According to r²SCAN+rVV10, the reaction SnCl2(g) → SnCl2* (addition to dangling bonds; the Sn atom bridges the two sites) at neighbouring atoms of two dimers in one row (bare Ge and bare Ge) on clean Si(001)-2×1 (2.36 nm² cell) (remark: not checked against measurements; one of the step's bonds has already formed) has an adsorption energy of the reactant before it reacts (negative values mean binding) of -2.41 eV. At the RPBE//r²SCAN+rVV10 level, the etch step HBr(g) → Br (on 1 Zn) + H (on 1 S) (HBr splitting its H-Br bond, starting over Zn and S) on bare zinc-blende ZnS(110) (1.22 nm² cell) (remark: not checked against measurements) shows a ΔE_ads before reaction (negative if bound) of 0.05 eV and an energy of the product relative to the separated reactants of -0.12 eV. According to r²SCAN+rVV10, the reaction AsH3(g) → AsH2* + H* (dissociative adsorption) at two atoms of one trimer (bare As and bare As) on clean GaAs (111)B substrate with the (2×2) surface structure (1.66 nm² cell) (remark: not checked against measurements) has an adsorption energy of the reactant before it reacts (negative values mean binding) of -0.25 eV and an E(product) − E(separated reactants) of -0.21 eV. At the RPBE//r²SCAN+rVV10 level, the reaction H2O(g) → OH* + H* (dissociative adsorption; OH goes to the Al adatom and H to the N rest atom) at an adatom and the nearest rest atom (bare Al and bare N) on clean AlN(0001̄) 2x2, Al adatom model (1.00 nm² cell) (remark: not checked against measurements) shows an adsorption energy of the reactant before it reacts (negative values mean binding) of -1.01 eV and an E(product) − E(separated reactants) of -3.33 eV. At the r²SCAN+rVV10 level, the reaction GeH2(g) + H* → GeH3* (insertion in a surface bond) at a surface Si atom on Si(001)-(2×1):H (2.36 nm² cell) (remark: not checked against measurements) shows an adsorption energy of the reactant before it reacts (negative values mean binding) of -1.03 eV and an E(product) − E(separated reactants) of -2.28 eV. According to r²SCAN+rVV10, the etch step (*O)3Si(OH) + HF(g) → (*O)2SiF(OH) + *OH (HF breaking the Si-O back bond, with a neighbouring group of the surface as the proton's relay) on amorphous SiO₂ terminated with free OH groups at 1.4 per nm² (at the Si that starts bonded to O at 1.62, O at 1.63, O at 1.65 and O at 1.66 Å, whose 1.63 Å bond breaks, 1.45 nm² cell) (remark: not checked against measurements; one patch of a glass that a learned potential made; one site of one small amorphous model; the surface is metastable, as it has a lower form) has a ΔE_ads prior to reaction (< 0 when bound) of -0.46 eV. At the HSE06-D3(BJ)//r²SCAN+rVV10 with a ωB97M-V cluster correction level, the reaction Ge-H* + MoO2Cl2 → Ge-MoO2Cl* + HCl (ligand exchange on a hydrogen-ended surface) on Ge(111) surface with every top-layer Ge atom singly H-terminated (1.25 nm² cell) (remark: not checked against measurements) shows an adsorption energy of the reactant before it reacts (negative values mean binding) of -0.46 eV, an overall reaction energy, from separated reactants to separated products of 0.18 eV, a reaction energy from separated reactants to adsorbed products, before desorption of 0.13 eV and a desorption energy of the volatile product of 0.06 eV. According to HSE06-D3(BJ)//r²SCAN+rVV10 with a ωB97M-V cluster correction, the etch step (*N)2(*NH)SiF + HF(g) → (*N)2SiF2···*NH2 (HF adding across the Si-N back bond (to *NH); biaxially strained by -2%) on β-Si₃N₄(0001) (NH₂: 6.0 nm⁻², NH: 6.0 nm⁻²) (1.44 nm² cell) (remark: not checked against measurements) has a ΔE_ads prior to reaction (< 0 when bound) of -0.45 eV and an energy change on forming the product from the separated reactants of 0.26 eV. According to HSE06-D3(BJ)//r²SCAN+rVV10, the reaction Si2H6(g) → SiH3* + SiH3* (dissociative adsorption) at the two atoms of one dimer (bare Si and bare Si) on H-precovered Si(001)-(2×1), reaction site excepted, with one As atom in the subsurface directly under the site (2.36 nm² cell) (remark: not checked against measurements) has an adsorption energy of the reactant before it reacts (negative values mean binding) of -0.64 eV and an E(product) − E(separated reactants) of -1.86 eV. At the rev-vdW-DF2//r²SCAN+rVV10 level, the reaction O-H* + GaEt3 → O-GaEt2* + C2H6 (first ligand exchange) on monoclinic HfO₂(1̄11) with hydroxyl coverages of 2.3 OH/nm² (terminal) and 2.3 OH/nm² (bridging) (1.31 nm² cell) (remark: not checked against measurements) shows an adsorption energy of the reactant before it reacts (negative values mean binding) of -1.24 eV and a reaction energy for the lowest-energy site found, between separated reactants and separated products of -2.19 eV. At the rev-vdW-DF2//r²SCAN+rVV10 level, the reaction MoCl5 → MoCl4* + Cl* (dissociative adsorption) on uncovered Cu(111) surface (0.88 nm² cell) (remark: not checked against measurements) shows an adsorption energy of the reactant before it reacts (negative values mean binding) of -2.62 eV, an E(product) − E(separated reactants) of -2.80 eV and a reaction energy relative to the separated reactants, product at the best site found of -2.87 eV. At the RPBE//r²SCAN+rVV10 level, the reaction SiCl3CH3(g) → SiCl2CH3* + Cl* (dissociative adsorption; SiCl2CH3 goes to the C atom and Cl to the Si atom) at an atom of a step's edge and the lower terrace's nearest (bare C and bare Si) on 4H-SiC(0001) with single-bilayer steps and hydrogen passivation everywhere but the reaction site (2.62 nm² cell) (remark: not checked against measurements) shows an adsorption energy of the reactant before it reacts (negative values mean binding) of 0.53 eV and an E(product) − E(separated reactants) of -0.78 eV. According to r²SCAN+rVV10, the reaction C3H8(g) → CH(CH3)2* + H* (dissociative adsorption; CH(CH3)2 goes to the Ga adatom and H to the N rest atom) at an adatom and the nearest rest atom (bare Ga and bare N) on clean GaN(0001̄) 2x2, Ga adatom model (1.05 nm² cell) (remark: not checked against measurements) has an adsorption energy of the reactant before it reacts (negative values mean binding) of -0.49 eV and an E(product) − E(separated reactants) of -2.58 eV. At the RPBE//r²SCAN+rVV10 level, the reaction SiH3CH3(g) → SiH2CH3* + H* (dissociative adsorption; SiH2CH3 goes to the P atom and H to the Si atom) at the two atoms of one dimer (bare Si and bare P) on clean (001) surface of silicon with 2×1 periodicity (2.36 nm² cell) (remark: not checked against measurements) shows an adsorption energy of the reactant before it reacts (negative values mean binding) of 0.17 eV and an E(product) − E(separated reactants) of -0.96 eV. At the HSE06-D3(BJ)//r²SCAN+rVV10 level, the ligand transfer F* + TiCl4 → Cl* + TiFCl3, which hands Cl to the added Al atom (originally bonded to 5 F) on α-AlF₃(011̄2) with one extra AlF₃ formula unit (1.92 nm² cell) (remark: not checked against measurements) shows a ΔE_ads before reaction (negative if bound) of -1.55 eV, a net reaction energy including product desorption, relative to the separated reactants of 0.08 eV, a reaction energy from the separated reactants to the adsorbed products, before desorption of -1.64 eV and an energy to desorb the gaseous product of 1.72 eV. According to HSE06-D3(BJ)//r²SCAN+rVV10, the ligand transfer F* + HCOOH → HCOO* + HF, which hands HCOO to a top Ga atom (originally bonded to 3 F and 2 O) on fluorinated β-phase Ga₂O₃(010) with 11.6 F per square nanometre (1.37 nm² cell) (remark: not checked against measurements; the surface is metastable, as it has a lower form) has a ΔE_ads before reaction (negative if bound) of -1.51 eV, a reaction energy from the separated reactants to the adsorbed products, before desorption of -1.46 eV and an energy of reaction from isolated reactants to desorbed products, with the surface in its most stable structure found of -1.03 eV.